Calculated properties

crystal	symmetry	system	method	remark	result
Mg5Te4Se	P3m1	holes	HSE06+SOC	-	Seebeck coefficient S at T = 600 K and doping concentration 1e+18 cm⁻³ 495 μV K⁻¹; Seebeck coefficient S at T = 600 K and doping concentration 1e+19 cm⁻³ 303 μV K⁻¹; Seebeck coefficient S at T = 600 K and doping concentration 1e+20 cm⁻³ 164 μV K⁻¹; Seebeck coefficient S at T = 600 K and doping concentration 1e+21 cm⁻³ 83 μV K⁻¹
baddeleyite (zirconium dioxide)	-	complex formed by chlorine incorporated on the oxygen sublattice and strontium incorporated on the zirconium sublattice	DFT-HSE06	Cl_O–Sr_Zr(+1) is lower with its parts further apart	(1+/3+) thermodynamic transition level above the valence band edge 0.82 eV; (1+/3+) thermodynamic transition level below the conduction band edge 4.47 eV; (1-/1+) thermodynamic transition level above the valence band edge 1.09 eV; (1-/1+) thermodynamic transition level below the conduction band edge 4.20 eV
scandium iridium germanide (ScIrGe)	Pnma	-	DFT-r2SCAN	-	zz component of the Ir electric-field-gradient tensor in its principal axis system -14.0 ×10²¹ V/m²; EFG asymmetry parameter η at the Ir site 0.66
CrON	C2/m	-	DFT-r2SCAN	-	EFG asymmetry parameter η at the Cr site 0.20